DFT results

The reaction Mo(PhEt)2 → C16H19Mo* + H* (by C-H scission; Mo(PhEt)2 = bis(ethylbenzene)molybdenum) at a full inhibitor layer of acetic acid (bound by AcOH → C2H3O2* + ½ H2; 7.4 per nm²), less one molecule per cell, on clean W(110) (surface cell area 1.48 nm², p = 10 Pa) was studied in transition-state theory on rev-vdW-DF2//r2SCAN+rVV10 (remark: not checked against measurements; an unconfirmed saddle; assumes that the H is carried off; with estimated vibrations), where its log10 of the site-normalized net reaction rate in s⁻¹ at 150 °C, with competing channels neglected equals -19.6, its log10 of the site-normalized net reaction rate in s⁻¹ at 250 °C, with competing channels neglected equals -16.4 and its log10 of the site-normalized net reaction rate in s⁻¹ at 350 °C, with competing channels neglected equals -14.2. The reaction [C5H7O2]* + TiCl4 → Cl* + [C5H7O2]TiCl3* at a full inhibitor layer of acetylacetone (enol) (bound by Hacac → C5H7O2* + ½ H2; 3.4 per nm²) on bare TiN(100) (1.78 nm² cell, gas at 10 Pa) was studied in transition-state theory on rev-vdW-DF2//r2SCAN+rVV10 (remark: not checked against measurements; from a constrained structure, not a true saddle; in the adsorbed product the ligand only bridges to the surface; other bonds change too; the adsorbed precursor is ionized, so this holds only at about one per cell; the product can fall back, so it assumes a further step that takes 1 s; the top may be a constrained point on the way into the layer; with estimated vibrations), where its log10 of the site-normalized net reaction rate in s⁻¹ at 150 °C, with competing channels neglected equals -15.4, its log10 of the site-normalized net reaction rate in s⁻¹ at 250 °C, with competing channels neglected equals -13.0 and its log10 of the site-normalized net reaction rate in s⁻¹ at 350 °C, with competing channels neglected equals -12.9. The reaction AcOH → C2H4O2* (in which the surface's Si-Si bond parts; AcOH = acetic acid) on Si(100)-(2×1), with one H on each dimer atom (1.18 nm² cell, gas at 10 Pa) was studied in transition-state theory on ωB97M-V//r2SCAN+rVV10 (remark: r2SCAN+rVV10 missed its lab check on sticking probabilities; with estimated vibrations), where its log10 of the site-normalized net reaction rate in s⁻¹ at 150 °C, with competing channels neglected equals -15.3, its log10 of the site-normalized net reaction rate in s⁻¹ at 250 °C, with competing channels neglected equals -12.3, its log10 of the site-normalized net reaction rate in s⁻¹ at 350 °C, with competing channels neglected equals -10.3 and its log10 of the site-normalized net reaction rate in s⁻¹ at 450 °C, with competing channels neglected equals -8.8. Within transition-state theory on rev-vdW-DF2//r2SCAN+rVV10, the reaction C3H9OSi* + H* → C3H10OSi at a full inhibitor layer of hexamethyldisilazane (bound by SiMe3(NHSiMe3) + H* → SiC3H9* + SiC3H11N; 2.5 per nm²) on amorphous HfO2 with 6.7×10¹⁴ OH/cm² (1.19 nm² of surface per supercell) (remark: r2SCAN+rVV10 missed its lab check on layers' densities and losses; one patch of a glass that a learned potential made) is found to have a log10 of the site-normalized net reaction rate in s⁻¹ at 150 °C, with competing channels neglected of -4.7, a log10 of the site-normalized net reaction rate in s⁻¹ at 250 °C, with competing channels neglected of -0.4, a log10 of the site-normalized net reaction rate in s⁻¹ at 350 °C, with competing channels neglected of 2.6 and a log10 of the site-normalized net reaction rate in s⁻¹ at 450 °C, with competing channels neglected of 4.7. The reaction PCl3 → PCl2* + Cl* on amorphous Al2O3 with 7.2 OH per nm² (1.11 nm² cell, gas at 10 Pa) was studied in transition-state theory on HSE06-D3(BJ)//r2SCAN+rVV10 (remark: r2SCAN+rVV10 missed its lab check on sticking probabilities; a lower path may exist; includes a surface proton's move; one patch of a glass that a learned potential made; other bonds change too; the product can fall back, so it assumes a further step that takes 1 s; the slab has a lower form; with estimated vibrations), where its log10 of the site-normalized net reaction rate in s⁻¹ at 150 °C, with competing channels neglected equals -6.3, its log10 of the site-normalized net reaction rate in s⁻¹ at 250 °C, with competing channels neglected equals -5.2, its log10 of the site-normalized net reaction rate in s⁻¹ at 350 °C, with competing channels neglected equals -4.7 and its log10 of the site-normalized net reaction rate in s⁻¹ at 450 °C, with competing channels neglected equals -5.3. The reaction N-[C4H8O]* + Mo(NtBu)2(NMe2)2 → N-Mo(NtBu)2(NMe2)* + [C4H8O]NMe2* (Mo(NtBu)2(NMe2)2 = bis(tert-butylimido)bis(dimethylamido)molybdenum) at a full inhibitor layer of butanal (bound by butanal → C4H8O*; 0.9 per nm²) on amorphous Si3N4 with 4.3 NH2 and 4.3 NH per nm² (1.16 nm² cell, gas at 10 Pa) was studied in transition-state theory on r2SCAN+rVV10 (remark: not checked against measurements; crowded by its periodic images; from a constrained structure, not a true saddle; its edge-sharing tetrahedra may be unusually reactive; one patch of a glass that a learned potential made; the final products' energy is unknown; the slab has a lower form; with estimated vibrations), where its log10 of the site-normalized net reaction rate in s⁻¹ at 150 °C, with competing channels neglected equals -53.3, its log10 of the site-normalized net reaction rate in s⁻¹ at 250 °C, with competing channels neglected equals -44.0 and its log10 of the site-normalized net reaction rate in s⁻¹ at 350 °C, with competing channels neglected equals -37.6. Within transition-state theory on HSE06-D3(BJ)//r2SCAN+rVV10, the reaction O-[C3H9Si]* + WCl5 → O-WCl4* + [C3H9Si]Cl at a full inhibitor layer of (dimethylamino)trimethylsilane (bound by SiMe3(NMe2) + H* → SiC3H9* + C2H7N; 2.8 per nm²) on amorphous SiO2 with 4.1×10¹⁴ OH/cm² (surface cell area 1.45 nm², p = 10 Pa) (remark: not checked against measurements; one patch of a glass that a learned potential made; the slab has a lower form; with estimated vibrations) is found to have a log10 of the site-normalized net reaction rate in s⁻¹ at 250 °C, with competing channels neglected of -13.8, a log10 of the site-normalized net reaction rate in s⁻¹ at 400 °C, with competing channels neglected of -10.8 and a log10 of the site-normalized net reaction rate in s⁻¹ at 550 °C, with competing channels neglected of -8.9. Within transition-state theory on rev-vdW-DF2//r2SCAN+rVV10, the reaction HfCp(NMe2)3 → C11H22HfN3* + H* (by C-H scission; HfCp(NMe2)3 = (cyclopentadienyl)tris(dimethylamido)hafnium) at a full inhibitor layer of 1,2,4-triazole (bound by triazole → C2H3N3*; 3.8 per nm²) on clean Ru(0001) (surface cell area 1.57 nm², p = 10 Pa) (remark: not checked against measurements; assumes that the H is carried off; with estimated vibrations) is found to have a log10 of the site-normalized net reaction rate in s⁻¹ at 150 °C, with competing channels neglected of -10.6, a log10 of the site-normalized net reaction rate in s⁻¹ at 250 °C, with competing channels neglected of -9.9 and a log10 of the site-normalized net reaction rate in s⁻¹ at 350 °C, with competing channels neglected of -9.4. The reaction MoO2Cl2 → MoOCl2* + O* at a full inhibitor layer of thiophene (bound by thiophene → C4H4S*; 2.6 per nm²) on clean Mo(110) (surface cell area 1.54 nm², p = 10 Pa) was studied in transition-state theory on r2SCAN+rVV10 (remark: not checked against measurements; the product can fall back, so it assumes a further step that takes 1 s; with estimated vibrations), where its log10 of the site-normalized net reaction rate in s⁻¹ at 250 °C, with competing channels neglected equals -7.3, its log10 of the site-normalized net reaction rate in s⁻¹ at 400 °C, with competing channels neglected equals -5.7 and its log10 of the site-normalized net reaction rate in s⁻¹ at 550 °C, with competing channels neglected equals -5.4. The reaction CoCp2 → Co(C5H5)* + C5H5* (CoCp2 = bis(cyclopentadienyl)cobalt) at a full inhibitor layer of aniline (bound by aniline → C6H6N* + ½ H2; 5.4 per nm²) on bare Cu(111) (1.48 nm² cell, gas at 10 Pa) was studied in transition-state theory on rev-vdW-DF2//r2SCAN+rVV10 (remark: not checked against measurements; a surface atom is drawn up, over an unknown barrier; from a constrained structure, not a true saddle; the final products' energy is unknown; with estimated vibrations), where its log10 of the site-normalized net reaction rate in s⁻¹ at 150 °C, with competing channels neglected equals -40.6, its log10 of the site-normalized net reaction rate in s⁻¹ at 250 °C, with competing channels neglected equals -32.8 and its log10 of the site-normalized net reaction rate in s⁻¹ at 350 °C, with competing channels neglected equals -27.5.